DFT results

- V_O–Cl complex near the a-SiO2/a-InGaZnO4 interface, model 2, 1.2 Å deep in a-InGaZnO4, measured from interface 1: DFT-HSE06 (remark: one site in one model) net spin magnetic moment in charge state +1 0.00 Bohr magnetons, length of the shortest bond formed by the Cl atom, with Zn, charge state +1 2.278 Å, intrinsic atomic orbital charge, Cl atom, q = +1 -0.44 e